First-principles data

formula & space group & theory & remark & result \\
\hline
SrDy$_3$Si$_4$ & P2$_1$/m & r2SCAN & 4f moments left out & net moment 0.00 μB per atom \\
TlSi$_2$O$_4$ & R$\bar{3}$m & r2SCAN & - & volume 19.6 Å³ per atom \\
TlAg6Cu6Al11S24 & P1 & r2SCANh & - & energy of formation -0.87 eV per atom \\
BaSc4Nb2Te4 & P4/mmm & r2SCAN+rVV10 & - & energy of formation -0.94 eV per atom \\